Computed values

With r²SCAN+rVV10, we obtain for the reaction Ru(EtCp)(dmpd) → C14H19Ru* + H* (by C-H scission; Ru(EtCp)(dmpd) = (2,4-dimethylpentadienyl)(ethylcyclopentadienyl)ruthenium) at a full inhibitor layer of bis(dimethylamino)dimethylsilane (bound by SiMe2(NMe2)2 → SiC6H17N2* + ½ H2; 1.9 per nm²) on clean Ru(0001) (slab cell with a surface area of 1.57 nm²) (remark: an unconfirmed saddle; the inhibitors move aside, over an unknown barrier) a Bader charge of the reacting Ru atom at the transition state of 0.05 e, a Bader charge of the reacting C atom at the transition state of -0.14 e and a Bader charge of the reacting H atom at the transition state of -0.04 e.